Computed values

GaAl6P4As3 [Imm2], neutral Ga on the P site (GaP) (site 2 of 2), 28-site supercell; r²SCAN; average outward movement of the atoms coordinating the defect site 0.106 angstrom; largest displacement of a host atom 0.220 angstrom
MgAg5Zn [P4/mmm], neutral Zn-on-Ag antisite (11-fold site), 28-atom cell; r²SCAN; average outward movement of the atoms coordinating the defect site -0.024 angstrom; largest displacement of a host atom 0.071 angstrom